DFT results

Calculations on a regular Si atom (as a self-trapping site) near the interface of SiO2 on the polar faces of 4H-SiC (interface 1, 4H-SiC (0001) (Si face)/amorphous SiO2, d = 1.4 Å into the SiO2, site bonded to 4 O atoms) with hybrid DFT (HSE06) (remark: one site in one model) yield a spin-only total magnetic moment of the supercell, charge state 0 of 0.00 μB.